| crystal | case | method | remark | calculated band gap of the thin slab before the reaction step, including surface states [eV] | slab HOMO energy vs. vacuum before the reaction step [eV] | LUMO level of the slab before the etch step (E_vac = 0) [eV] | calculated thin-slab band gap including surface states at the transition state [eV] | calculated HOMO–LUMO gap of the thin slab with the reaction products adsorbed, including surface states [eV] |
|---|---|---|---|---|---|---|---|---|
| Si(110) with a single hydrogen atom chemisorbed on each first-layer silicon atom | etch step (*Si)(*SiH)Si(OH)2 + H2O(g) → (*Si)Si(OH)3 + *SiH2 (H2O breaking the Si-Si chain bond; once the site has reacted with 1 H2O), cell area 1.25 nm² | HSE06-D3(BJ)//r2SCAN+rVV10 | its k-points omit Γ, so the gap may be too wide | 2.48 | -5.43 | -2.95 | 2.34 | 2.48 |